Computed values

Calculations on a (211)-oriented surface of tetragonal HgIn2SnSe2S4 (I4_1/amd) with r2SCAN+rVV10 yield an E_surf of 0.42 J m⁻².